Formula, Space group, Theory, Remark, Result, experiment
BaNH, Cmcm, HSE06, -, calculated direct band gap 2.59 eV; calculated Eg (with SOC) 2.36 eV, -
åkermanite-type Ba2MnGe2O7, -, HSE06, -, calculated direct band gap 3.61 eV, -
YI4, C2/m, r2SCAN+rVV10, -, calculated direct band gap 1.58 eV; calculated Eg (with SOC) 1.41 eV, -
CaEuAl3O7, P21, HSE06, -, calculated direct band gap 3.24 eV, -
Rb4V6O12(TeO6)(TeO3)2, R-3c, HSE06, -, calculated direct band gap 4.03 eV; calculated Eg (with SOC) 4.03 eV; calculated direct band gap with SOC 4.03 eV, -
Rb2KMg2F7, I4/mmm, HSE06, -, calculated direct band gap 9.02 eV; calculated Eg (with SOC) 8.83 eV, -
Cs2LiCaBr5, Cmc21, HSE06, -, calculated direct band gap 5.54 eV; calculated Eg (with SOC) 5.42 eV; calculated direct band gap with SOC 5.42 eV, -
AgMgAlCl6, P-31c, HSE06, -, calculated direct band gap 4.68 eV; calculated Eg (with SOC) 4.64 eV, -
C10H10CdI2N10, P-1, r2SCAN+rVV10, -, calculated direct band gap 3.57 eV; calculated Eg (with SOC) 3.38 eV, -
Li4CaAs2, R-3m, r2SCAN, -, calculated direct band gap 2.28 eV, -
CaPO3F·2H2O, P-1, GW (G0W0@r2SCAN), -, calculated direct band gap 9.14 eV; quasiparticle weight at the valence band maximum 0.82; Z_CBM 0.88, -
Ba5AlRu2O11, Pnma, HSE06, -, calculated direct band gap 1.98 eV, -
K2TbErTe4, P2/m, HSE06, 4f levels left out, calculated direct band gap 1.91 eV; calculated Eg (with SOC) 1.60 eV; calculated direct band gap with SOC 1.60 eV, -
C30H32N2, P-1, HSE06, -, calculated direct band gap 4.72 eV; calculated Eg (with SOC) 4.58 eV, -
KCa2(HPO4)(H2PO4)3·2H2O, P1, HSE06, -, calculated direct band gap 7.27 eV; calculated Eg (with SOC) 7.22 eV, -
Cs3Tl(SO4)2, P-3m1, HSE06, -, calculated direct band gap 5.97 eV; calculated Eg (with SOC) 5.30 eV; calculated direct band gap with SOC 5.52 eV, -
NaV4O8, Cm, HSE06, -, calculated direct band gap 1.51 eV, -
ordered GaSb0.25As0.75, P-43m, HSE06, -, calculated direct band gap 0.83 eV; calculated Eg (with SOC) 0.67 eV; calculated direct band gap with SOC 0.67 eV, "GaSb0.25As0.75 (alloy, F-43m): band gap = 1.08 eV (film, 300 K, photoemission)"
Ag2Rh3O8, C2/m, HSE06, -, calculated direct band gap 0.61 eV, -
ScCrTeO6, P-31c, HSE06, -, calculated direct band gap 4.24 eV; calculated Eg (with SOC) 4.12 eV, -
Na2CeInS4, P2/m, HSE06, -, calculated direct band gap 1.78 eV, -
C15H11NO4, P-1, r2SCAN+rVV10, -, calculated direct band gap 2.52 eV, -
Sr3Fe2CmO8, Amm2, HSE06, -, calculated direct band gap 1.18 eV; calculated Eg (with SOC) 1.00 eV, -
CaPdO(AsO4), P-1, HSE06, -, calculated direct band gap 1.19 eV, -
SmPSe4, P-1, HSE06, 4f levels left out, calculated direct band gap 2.05 eV, -
CaZrO3, Cmcm, HSE06, -, calculated direct band gap 5.21 eV; calculated Eg (with SOC) 5.20 eV, -
AgBiO2, P21/m, HSE06, -, calculated direct band gap 2.86 eV; calculated Eg (with SOC) 2.15 eV; calculated direct band gap with SOC 2.78 eV, -
Ac3WO7, Cmcm, HSE06, -, calculated direct band gap 1.62 eV, -
LiCe(BH4)3Cl, I-43m, HSE06, -, calculated direct band gap 4.58 eV, -
FrNiPS4, I4/mcm, HSE06, -, calculated direct band gap 3.10 eV; calculated Eg (with SOC) 2.99 eV; calculated direct band gap with SOC 3.09 eV, -
La(SeO3)F, P21/m, HSE06, -, calculated direct band gap 5.81 eV; calculated Eg (with SOC) 5.68 eV, -
TlBa2NpO6, C2/m, r2SCAN, -, calculated direct band gap 0.73 eV; calculated Eg (with SOC) 0.60 eV, -